RuSi (Pm-3m, No. 221), Ag substitutional on Ru (Ag_Ru), chemical potentials bounded by the elemental phases or spontaneous vacancy formation, competing compounds not considered | PBEsol on r2SCAN geometries (remark: not checked against measurements; may not be converged with the cell's size) | heat of solution of bulk silver at the Ru-rich limit: 3.20 eV | heat of solution of bulk silver at the Si-rich limit: 2.28 eV
NiSi2 (Fm-3m, No. 225), Nb substitutional on Si (Nb_Si), chemical potentials bounded by the elemental phases or spontaneous vacancy formation, competing compounds not considered | RPBE on r2SCAN geometries (remark: not checked against measurements) | heat of solution of bulk niobium at the Ni-rich limit: 0.10 eV | heat of solution of bulk niobium at the Si-rich limit: 0.57 eV
HfB2 (P6/mmm, No. 191), Mn substitutional on Hf (Mn_Hf) | optB86b-vdW on r2SCAN geometries (remark: not checked against measurements; may not be converged with the cell's size) | heat of solution of manganese (references: bulk Mn and bulk Hf): 3.33 eV
TiSi2 (Cmcm, No. 63), Ta substitutional on Ti (Ta_Ti), chemical potentials bounded by the elemental phases or spontaneous vacancy formation, competing compounds not considered | PBEsol on r2SCAN geometries (remark: not checked against measurements) | heat of solution of bulk tantalum at the Ti-rich limit: 0.75 eV | heat of solution of bulk tantalum at the Si-rich limit: -1.27 eV
RhAl (Pm-3m, No. 221), Sc substitutional on Al (Sc_Al), chemical potentials bounded by the elemental phases or spontaneous vacancy formation, competing compounds not considered | RPBE on r2SCAN geometries (remark: not checked against measurements) | heat of solution of bulk scandium at the Rh-rich limit: -1.77 eV | heat of solution of bulk scandium at the Al-rich limit: -0.18 eV
NbAl3 (I4/mmm, No. 139), Ni substitutional on Nb (Ni_Nb) | RPBE on r2SCAN geometries (remark: not checked against measurements) | heat of solution of nickel (references: bulk Ni and bulk Nb): 1.26 eV
AuAl2 (Fm-3m), Cu on Au's site | optB86b-vdW on r2SCAN geometries (remark: not checked against measurements) | heat of solution of copper (references: bulk Cu and bulk Au): 0.82 eV
Ti2CN (I41/amd), interstitial Cl, most stable site, Cl taken from Cl2 gas | RPBE on rescaled r2SCAN geometries (remark: not checked against measurements; the lowest interstitial has a host atom off its site, which may take a high barrier to reach; in the undisturbed crystal it would dissolve less, bind to vacancies much more strongly and perhaps move faster; the small cell strains the interstitial, raising its energy) | dissolution energy neglecting zero-point vibrations: 6.42 eV | solution energy E_sol with r²SCAN ZPE: 6.46 eV